Simulation summary

Calculations on SrCuAgSiSSe3 (space group P1, #1) with hybrid DFT (HSE06) yield a calculated band-gap energy of 1.67 eV.

Calculations on Zn2PS4 (space group I-42m) (on the lattice of Cu2PS4) with hybrid DFT (HSE06) yield a calculated band-gap energy of 0.00 eV.

With hybrid DFT (HSE06), we obtain for intermetallic V6Mo3Ti2Cr (space group Immm, #71) a calculated band-gap energy of 0.00 eV.

With hybrid DFT (HSE06), we obtain for vanadium boride (VB3) (space group R-3m, #166) a calculated band-gap energy of 0.00 eV.